Calculated properties

According to rev-vdW-DF2, the reaction ScBr3* + Al* → ScBr2* + AlBr* on Al/Sc-terminated Al3Sc(111) precovered with 16.4 Al per nm² (1.16 nm² cell) (remark: the surface itself rearranges; the layer rearranges into a lower form than its reference) has a Sc–Br distance in the transition state, breaking bond of 4.46 Å, a dTS(Br-Al), forming bond of 2.94 Å, an absolute value of the transition-state imaginary frequency, frozen slab of 45 1/cm, a transition-state net Bader charge of the adsorbate of -0.56 e and a ZPE difference between transition state and initial state of 0.00 eV.